Calculated properties

r²SCAN run on InGaZnO4 with an amorphous structure, Ga atom (neighbours O at 1.81, 1.81, 1.86 and 1.88 Å; nearest metal Ga at 2.85 Å; 2.46 Å from the defect) at interstitial H (charge 0; as H on metal; nearest metals Zn at 2.0 Å, Ga at 2.5 Å, Zn at 2.6 Å, Ga at 2.8 Å and Ga at 3.2 Å) (remark: a learned potential made the glass; the structure isn't a minimum in HSE06; this form is never the stable one in HSE06) finished: l = 0 component of the spin population in the atom's PAW augmentation sphere = -0.003 electrons, on-site p spin magnetisation within the PAW radius = -0.003 electrons, on-site d spin population (PAW sphere) = 0.003 electrons